Simulation summary

1. In2GaSn2 (space group C2/m): r²SCAN mean Bader basin volume V_Bader of In 25.4 Å³, mean Bader basin volume V_Bader of Ga 20.4 Å³, mean Bader basin volume V_Bader of Sn 27.3 Å³
2. Ti-Ga compound Ti₄Ga₃ (space group P6₃/m): r²SCAN mean Bader basin volume V_Bader of Ti 13.1 Å³, mean Bader basin volume V_Bader of Ga 19.8 Å³